First-principles data

When antipolar orthorhombic (Pbca) HfO2 with Si on 12.5% of the cation sites, with the dopants clustered on neighbouring sites (σ = 0, Hf28Si4O64 supercell) is calculated with PBEsol (remark: not checked against measurements), the min(a_pc, b_pc, c_pc) is 4.962 Å, the middle pseudocubic lattice parameter is 5.011 Å and the longest pseudocubic lattice parameter is 5.175 Å.

When a free-standing (110) film of 7 cation layers cut from rock salt (Fm-3m) GaN (bare) is calculated with r2SCAN+rVV10 (remark: not checked against measurements; it may have no barrier to the lower form; only metastable), the tensile surface stress along the 2.98 Å in-plane lattice vector (compression negative) is -5.00 N/m, the surface stress τ transverse to the 2.98 Å unit-cell edge (τ > 0 tensile) is 7.75 N/m and the surface shear stress magnitude along the 2.98 Å cell vector is 0.03 N/m.

When Ga in place of one Si atom in the top plane of the Si-terminated MnP-type RhSi(011) surface (lattice constants ordered b < a < c) is calculated with rev-vdW-DF2 (remark: this method missed its lab check on pure metals), the E_form(Ga_Si) with respect to GaH3(g) − 3/2 H2(g) and solid Si is -1.37 eV and the impurity segregation energy, E(this site) − E(same site type 4.2 Å deep) is -0.58 eV.

When the aqueous cleavage of the Si-O bond of Si(OH)3-OZr(OH)3 (a cluster model of a silicate of Zr) by OH⁻ (3 further explicit waters, etchant at 1 mol/L, an alternative to the lowest path found, associative path) is calculated with r2SCAN-D4/SMD//B3LYP-D4 (remark: this method missed its lab check; the metal has fewer neighbors than in many solids, so may react far more easily than its film; the metal may hold too few waters; forms with a further bridge, which can be much lower, were left out), the maximum Gibbs energy rise from the reactants or any minimum to a later transition state at 25 °C is 79.1 kJ mol⁻¹.